First-principles data

crystal & system & functional & remark & result \\
\hline
α-cristobalite SiO2(101) with 4.9 F per nm² & ligand transfer F* + HI → I* + HF, which hands I to a top Si atom (originally bonded to 3 O and 1 F), 1.63 nm² cell & rev-vdW-DF2//r2SCAN+rVV10 & r2SCAN+rVV10 missed its lab check on barriers & intrinsic activation energy (relative to the adsorbed reactant) 1.83 eV; ETS − E_separated reactants 1.64 eV; activation energy of the reverse reaction, measured from the adsorbed products 1.12 eV; maximum energy climb along the path through desorption, from any state to a later one 1.83 eV \\
otherwise hydrogen-terminated Si(001) 2x1 surface & reaction SiH2CH3* + H* → SiH2* + CH4(g) (elimination from an adsorbed fragment; the group's CH3 leaves with the other site's H) at neighbouring atoms of two dimers in one row (Si-SiH2CH3 and Si-H), 2.36 nm² cell & RPBE//r2SCAN+rVV10 & not checked against measurements & ΔE‡ 2.93 eV \\